{"formula": "gas-phase dissociative ionization e⁻ + iPr → CH3CH⁺ (rearranged) + CH3 + 2 e⁻", "case": "parent molecule: isopropyl radical", "xc": "B2GP-PLYP-D3(BJ)//ωB97X-D3(BJ)", "remark": "not checked against measurements", "thermodynamic threshold energy at 0 K [eV]": 11.40}
{"formula": "full-Heusler InNi2Sc", "case": "grain-boundary-free, perfectly rough surfaces (p = 0), orientationally averaged", "xc": "r2SCAN with spin–orbit coupling + a Boltzmann size-effect model", "remark": "not checked against measurements; its bulk resistivity comes from a calculation that missed its lab check", "square-wire resistivity at 295 K and 5 nm linewidth [uOhm cm]": 34.1, "square-wire resistivity at 295 K and 10 nm linewidth [uOhm cm]": 24.1, "square-wire resistivity at 295 K and 20 nm linewidth [uOhm cm]": 19.3, "square-wire resistivity at 295 K and 50 nm linewidth [uOhm cm]": 16.5}
{"formula": "the gas-phase reaction Sn(OMe)4 + NH3 → Sn(NH2)(OMe)3 + MeOH", "xc": "CCSD(T)//PBE0-D3(BJ)", "remark": "not checked against measurements; the saddle lies below the separated products; the reactants first form a complex; the barrier from the reactants' complex may be much higher", "ΔH‡ (298 K), one step, relative to separated reactants [kJ mol⁻¹]": 3.1}
{"formula": "quartz (silica)", "sg": "P3221, trigonal", "case": "substitutional N on the O site complexed with substitutional B on the Si site, charge +1, spin 1/2, about C1 symmetry, nucleus: O with 1 B at 1.33 Å and 1 Si at 1.64 Å, 2.44 Å from the atom with the most spin", "xc": "r2SCAN on HSE06 geometries", "eQV_zz/h at the ¹⁷O nucleus [MHz]": -5.44, "Voronoi atomic spin population ρ [electrons]": 0.027}
{"formula": "a regular Hf-O bond near the interface of orthorhombic Hf0.5Zr0.5O2(100) on amorphous SiO2", "case": "0.2 Å into the orthorhombic Hf0.5Zr0.5O2 from interface 1, total charge 0, reaction: among the atoms of Hf-O + H2O, a step that breaks Hf-O, O-Si and O-H and forms O-H", "xc": "r2SCAN+rVV10", "remark": "one path at one site in one model; a more direct path may be much lower; not checked against measurements", "forward barrier height [eV]": 0.97, "E_TS − E_FS [eV]": 0.73}
{"formula": "aluminum nitride (AlN)", "case": "substitutional Br on the N site", "xc": "HSE06", "remark": "this charge state isn't settled", "d_NN(Br–Al) at q = +2 [Å]": 2.34, "Br displacement from the ideal lattice site, charge state +2 [Å]": 0.11, "d_NN(Br–Al) at q = 0 [Å]": 2.35, "Br displacement from the ideal lattice site, charge state 0 [Å]": 0.12, "d_NN(Br–Al) at q = -1 [Å]": 2.35, "Br displacement from the ideal lattice site, charge state -1 [Å]": 0.09}
{"formula": "β-Si3N4(0001) with 6.0 NH2 and 6.0 NH per nm²", "case": "etch step (*N)2(*NH)Si(NH2) + HI(g) → (*N)2(*NH)SiI + NH3(g) (HI replacing NH2), 1.50 nm² cell", "xc": "transition-state theory on rev-vdW-DF2//r2SCAN+rVV10", "remark": "r2SCAN+rVV10 missed its lab check on barriers; a higher saddle may lie on the way; the saddle covers only a later part of the step; the saddle may be that of another motion", "log10 of the gas-surface reaction rate per open site in s⁻¹ at 1 Torr and 25 °C, gas phase as the initial state": -11.2, "log10 of the gas-surface reaction rate per open site in s⁻¹ at 1 Torr and 250 °C, gas phase as the initial state": -5.0, "log10 of the gas-surface reaction rate per open site in s⁻¹ at 1 Torr and 600 °C, gas phase as the initial state": -1.7, "log10 of the rate constant for crossing the barrier from the initial state, in s⁻¹, at 25 °C": -16.6, "log10 of the rate constant for crossing the barrier from the initial state, in s⁻¹, at 250 °C": -3.5, "log10 of the rate constant for crossing the barrier from the initial state, in s⁻¹, at 600 °C": 3.5}
{"formula": "non-crystalline In–Ga–Zn oxide with [In]:[Ga]:[Zn] = 1:1:2", "case": "In atom (neighbours O at 2.04, 2.12, 2.13, 2.30, 2.36 and 2.38 Å; nearest metal Zn at 2.99 Å; 3.72 Å from the defect) at an O vacancy (charge +1; the missing O was bonded to 1 In and 3 Zn; nearest metals Zn at 1.9 Å, In at 1.9 Å, Zn at 2.3 Å, Zn at 2.5 Å and Zn at 3.5 Å)", "xc": "r²SCAN", "remark": "a learned potential made the glass; this form is never the stable one in HSE06", "spin-up minus spin-down s-electron count in the atomic PAW sphere [electrons]": 0.001, "p-orbital spin population in the atom's PAW sphere [electrons]": 0.000, "d-orbital spin population in the atom's PAW sphere [electrons]": 0.001}
{"formula": "Rh2B", "sg": "Pnma", "case": "r2SCAN structure, axes b < a < c", "xc": "HSE06 + Boltzmann transport with a constant mean free path", "remark": "not checked against measurements", "[ρ(B) − ρ(0)]/ρ(0) (orbital, B ⊥ J, mean of three axes, Bλ = 100 T nm) [%]": 2.2, "[ρ(B) − ρ(0)]/ρ(0) (orbital, B ⊥ J, mean of three axes, Bλ = 1000 T nm) [%]": 47, "relative resistivity change from orbital motion in a longitudinal magnetic field, averaged over three axes at Bℓ = 100 T nm [%]": 0.85, "relative resistivity change from orbital motion in a longitudinal magnetic field, averaged over three axes at Bℓ = 1000 T nm [%]": 14}
{"formula": "amorphous In-Ga-Zn oxide (In:Ga:Zn = 2:2:1)", "case": "O atom (bonded to 3 Ga; 3.96 Å from the defect) at interstitial H (charge -1; as a hydroxyl; nearest metals Ga at 2.3 Å, In at 2.5 Å, In at 2.7 Å, In at 2.9 Å and Zn at 3.2 Å)", "xc": "r²SCAN", "remark": "not checked against measurements; a learned potential made the glass; metals trap two of the electrons, and in HSE06 such forms are almost never as stable as charge +1; without the cell's charged background, about 0.2 eV higher per unit of positive charge; with the core hole its sign may differ", "initial-state O 1s core-level binding energy shift relative to the O average in the defect-free film [eV]": 0.41, "change in the atom's initial-state O 1s binding energy on introducing the defect [eV]": -0.16}
{"formula": "an isolated pair of neutral Mn and Tc atoms", "case": "lowest electronic state found, classical scattering by the repulsive part of the potential, by centre-of-mass energy", "xc": "scalar-relativistic ωB97M-V", "remark": "not checked against measurements", "momentum-transfer cross section at 100 eV [Å²]": 3.54, "momentum-transfer cross section at 300 eV [Å²]": 2.32, "momentum-transfer cross section at 1000 eV [Å²]": 1.35, "momentum-transfer cross section at 3000 eV [Å²]": 0.712}
{"formula": "4H-silicon carbide", "case": "O at an interstitial site complexed with substitutional Cl on the C site, 4H polytype, charge 0, spin 1/2, on the quasi-cubic site of C, about Cs symmetry, nucleus: O with 3 Si at 1.68 to 1.99 Å, part of the defect, 3.91 Å from the atom with the most spin", "xc": "PBEsol on HSE06 geometries", "a_iso(¹⁷O) [MHz]": -3.61, "anisotropic ¹⁷O hyperfine coupling constant b (A∥ = a + 2b) [MHz]": -0.26, "eQV_zz/h at the ¹⁷O nucleus [MHz]": 4.49, "Voronoi atomic spin population ρ [electrons]": 0.002}
{"formula": "single layer of MoS2", "case": "one impact of a neutral 15 eV Ar atom, incident along the normal, aimed at a point 0.1 Å from the highest Mo atom, on a line that passes 1.77 Å from S at the top and 1.80 Å from S at the top, slab at 0 K, at the moment of the greatest force on the projectile", "xc": "r2SCAN molecular dynamics", "remark": "one trajectory, not a mean", "total force on the impinging particle [eV/Å]": 14.5, "distance from the impinging particle to its closest sulfur neighbor [Å]": 2.16, "depth z of the projectile (z = 0 at the topmost host atom, z > 0 below) [Å]": -0.98, "kinetic energy (KE) of the impinging particle [eV]": 4.66}
{"formula": "hydrogen-terminated silicon (111) with one Si-H bond per top-layer atom", "case": "etch step (*Si)SiBr3 + H2O(g) → *SiH + SiBr3(OH)(g) (H2O breaking the last Si-Si back bond), cell area 1.15 nm²", "xc": "transition-state theory on r2SCAN+rVV10", "remark": "this method missed its lab check on barriers", "log10 of the elementary-step rate per free surface site in s⁻¹ from the gas at p = 1 Torr and T = 25 °C": -24.1, "log10 of the elementary-step rate per free surface site in s⁻¹ from the gas at p = 1 Torr and T = 250 °C": -12.8, "log10 of the elementary-step rate per free surface site in s⁻¹ from the gas at p = 1 Torr and T = 600 °C": -6.6, "common logarithm of the rate coefficient in s⁻¹ for crossing the barrier from the adsorbed state at 25 °C": -18.7, "common logarithm of the rate coefficient in s⁻¹ for crossing the barrier from the adsorbed state at 250 °C": -6.3}
{"formula": "Si at the coincidence-site interface joining W(001) to TiN(001)", "case": "0.80 nm² of interface per solute atom, surface cell ratio 8:9, relative rotation 45°, residual TiN strain -0.2% / -0.2%", "xc": "r²SCAN", "remark": "not checked against measurements; an idealized interface, with no sites tried inside the TiN", "segregation energy at the preferred site with respect to the substitutional position in bulk W (negative = exothermic) [eV]": -1.90}
{"formula": "hydroxylated monoclinic ZrO2(-111), with 4.5 bridging OH per nm², carrying the product of O-H* + RuCp2 → O-Ru(C5H5)* + CpH", "case": "H2 adsorbed, 1.33 nm² supercell, gas pressure 10 Pa", "xc": "transition-state theory on optB88-vdW//r2SCAN+rVV10", "remark": "not checked against measurements; the precursor's own reaction is doubtful", "log10 of the equilibrium fractional coverage by the intact molecule at 250 °C, ignoring reactions": -8.6}